formula & system & functional & remark & result \\
\hline
ZrCl$_{4}$ on α-quartz SiO$_{2}$(0001) with a surface F density of 9.7 nm⁻² & 0.70 intact molecules per nm² & r2SCAN+rVV10 & - & shortest Zr_ads–F_surf bond distance 2.50 Å; largest Δr(Zr–Cl) upon adsorption 0.028 Å \\
Zr(NMe2)4 adsorbed on fluorinated anatase TiO2(101), with 5.2 terminal F and 5.2 bridging F per nm² & 0.86 intact molecules per nm² & r2SCAN+rVV10 & the gap nearly closes, so it's sensitive to the cell and method; at best metastable, as a reacted form is lower in r2SCAN+rVV10 & shortest Zr_ads–F_surf bond distance 2.20 Å; largest Δr(Zr–N) upon adsorption 0.120 Å \\